Calculated properties

| crystal | space group | method | remark | result |
|---|---|---|---|---|
| SmAgSe2 | P3m1 | hybrid DFT (HSE06) | 4f levels left out | theoretical VBM–CBM gap 2.4 eV |
| orthorhombic EuCl5 | Cmmm | DFT (LDA) | - | 1/α at 30.4 nm (TDDFT) 68.9 nm; 1/α at 58.4 nm (TDDFT) 11.4 nm; reflectivity at 30.4 nm (TDDFT) 0.44 %; reflectivity at 58.4 nm (TDDFT) 8.0 %; attenuation length at λ = 30.4 nm normalized to its value at λ = 58.4 nm 6.0 |
| tetragonal ordered Cs0.5Na0.5Co2As2 | P4/mmm | DFT (r2SCAN) | - | ΔHf -0.3 eV atom⁻¹ |
| 1T-SnSe2 | P-3m1 | HSE06+D3 | - | net magnetic moment μ 0.0 μB/atom |
| cubic RuIrBe2 | Fm-3m | DFT (r2SCAN) | - | ΔHf -0.4 eV atom⁻¹ |
| Ca3PCl3 | Pm-3m | derived from a calculation of masses (PBEsol's bands fitted to HSE06's, without spin-orbit coupling) | - | HSE06-calculated limited DOS effective mass of electrons 1.26 m_0 |
| tetragonal Pd2ZnAl | P4/mmm | DFT (r2SCAN) | - | ρ 9.01 g cm⁻³; signed distance to the hull of all other phases (positive above) 23 meV atom⁻¹; cohesion energy 4.05 eV atom⁻¹; N(EF) 0.36 per eV per atom |
| CsNi3AuS2 | R-3m | DFT (r2SCAN) | - | cell volume per atom 23 Å³/atom |
| CsGaI4 | I222 | r2SCAN+rVV10 | - | ρ 4.11 g cm⁻³; signed distance to the hull of all other phases (positive above) 28 meV atom⁻¹; cohesion energy 2.62 eV atom⁻¹ |
| cubic Ba4Ag3 | I-43d | r2SCAN+rVV10 | - | net magnetic moment μ 0.0 μB/atom |
| LiCu2TaTe4 | P-42m | DFT (r2SCAN) | without LO-TO splitting | maximum zone-center phonon frequency (no LO-TO splitting) 353 cm-1 |
| orthorhombic TmTl9 | Cmmm | DFT (r2SCAN) | - | ρ 11.67 g cm⁻³; N(EF) 0.485 per eV per atom |